Calculated properties

Compound  Symmetry  measured  Method  Result
Fe<sub>2</sub>Ni  Immm, #71  -  r2SCAN meta-GGA  density 8.16 g/cm³; energy above competing phases 38 meV/atom; cohesive energy 4.70 eV/atom; states at Fermi level 0.53 per eV per atom
Zr<sub>4</sub>CN<sub>2</sub>Cl<sub>2</sub>  P-3m1, #164  -  r2SCAN+D4  density 5.69 g/cm³; energy above competing phases 111 meV/atom; states at Fermi level 0.20 per eV per atom
orthorhombic InS  Pnnm, #58  density = 5.2 g/cm³ (orthorhombic, 298 K)  r2SCAN+rVV10  density 5.15 g/cm³; cohesive energy 3.57 eV/atom
Cs<sub>4</sub>Sn<sub>2</sub>Br<sub>3</sub>Cl<sub>9</sub>  Amm2, #38  -  r2SCAN meta-GGA  density 3.68 g/cm³; energy above competing phases 3 meV/atom; cohesive energy 3.09 eV/atom